Calculated properties

[r2SCAN+rVV10] HgCd4Se5 (space group R3m): K_0 = 54 GPa
[r2SCAN] La3Mn4Sn4 (space group Immm): K_0 = 66 GPa
[r2SCAN+rVV10] LiSr3In (space group Cmcm): K_0 = 20 GPa
[r2SCAN] Ca4RuO6 (space group R-3c): K_0 = 119 GPa
[r2SCAN+rVV10] BiNiTe (space group Pmn2_1): K_0 = 85 GPa
[r2SCAN+rVV10] BeCdSn2Sb4 (space group I-42m): K_0 = 50 GPa
[r2SCAN+rVV10] 2H-PbI2 (space group P-3m1): K_0 = 14 GPa [experiment: bulk modulus = 15.44 GPa (CdI2 type, 298 K, adiabatic, Hill average from single-crystal constants, Brillouin scattering)]
[r2SCAN] Y3Rh3Ga8 (space group Immm): K_0 = 105 GPa
[r2SCAN] NaNbO(P2O7) (space group P2_1/c): K_0 = 44 GPa
[r2SCAN] Sm2Fe4Co13 (space group R3m): K_0 = 146 GPa
[r2SCAN] Re2Tc (space group R-3m): K_0 = 367 GPa
[r2SCAN] Co2Ge3O8 (space group Pmn2_1): K_0 = 173 GPa